First-principles data

At the MEAM (force field) level, the (10-11) facet of V5Co8 (R-3m) (3.9 Å slab) shows a surface energy of 2.16 J/m2. At the hybrid DFT (HSE06) level, the (010) surface of In4AlP2As3 (Cm) (8.4 Å film) shows a surface energy of 0.62 J/m2. According to r2SCAN+D3(BJ)-ATM+SOC, the (100) facet of Zr2Rh2In (P4/mbm) (11.2 Å slab) has a surface energy of 2.00 J/m2. According to DFT (PBEsol), the (110) facet of Rh8Al (I4/mmm) (17.0 Å slab) has a surface energy of 2.62 J/m2. According to DFT (PBEsol), the (100) facet of Hf2NiSi2 (P4/mbm) (9.2 Å slab) has a surface energy of 2.30 J/m2. At the r2SCAN+rVV10 level, the (11-20) facet of CoOsF6 (R-3) (10.4 Å slab) (remark: doubtful: the reference from which the result counts may be unsound) shows a surface energy of 0.95 J/m2. At the MEAM (force field) level, the (100) surface of Nb2Fe (I4/mcm) (9.0 Å film) shows a surface energy of 1.99 J/m2. At the PET-OMat-S (machine-learned potential) level, the (100) facet of Nb2Mo3 (C2/m) (19.4 Å slab) shows a surface energy of 2.53 J/m2.